{"compound": "SrTa3Au", "space_group": "I4mm", "method": "DFT-r2SCAN", "ΔHf [eV/atom]": 0.28}
{"compound": "Y8Si", "space_group": "P4/mmm", "method": "DFT-r2SCAN", "ΔHf [eV/atom]": -0.03}
{"compound": "CaTiVCoCu", "space_group": "Cmcm", "method": "DFT-r2SCAN", "net magnetization [Bohr magnetons per atom]": 0.00}
{"compound": "Y2BiO5", "space_group": "P-1", "method": "r²SCAN+rVV10", "calculated density [g/cm³]": 6.74, "ΔE vs. competing phases [meV atom⁻¹]": 16, "cohesive energy Ec [eV/atom]": 6.10}